Simulation summary

[ωB97X-V] entrance-channel complex of the gas-phase protolysis reaction Ni(acac)2 + CH3CH(CH3)OH = Ni(CH3CH(CH3)O)(acac) + Hacac, triplet; Hacac: acetylacetone (enol), acac: acetylacetonate: H–O separation for the bond created by the reaction = 2.04 Å, Mayer bond order (MBO) of the H–O bond created during the reaction = 0.03
[ωB97X-D3(BJ)] gas-phase reaction Hf(MeCp)2(CH3)2 + HOSiH2OSiH2OH → Hf(OSiH2OSiH2OH)(MeCp)2(CH3) + CH4, second reactant: a molecular model of a pair of neighbouring silanols; surface modeled: silica: H-O distance (shorter reacting bond in the second reactant) = 0.96 Å, H-O Mayer bond order (shorter reacting bond in the second reactant) = 0.94, H-O distance (longer reacting bond in the second reactant) = 0.97 Å, H-O Mayer bond order (longer reacting bond in the second reactant) = 0.93